First-principles data

| compound | space group | case | functional | n at 1550 nm (for ħω < direct Eg) | double refraction at 1550 nm (if that is longer than the direct-gap wavelength) |
|---|---|---|---|---|---|
| cubic TiRuTe | F-43m | gap: HSE06, wavelength: 1550, thickness: 500 | r2SCAN+rVV10 with independent particles and HSE06's gap, at 1550 nm | 4.11 | 0.000 |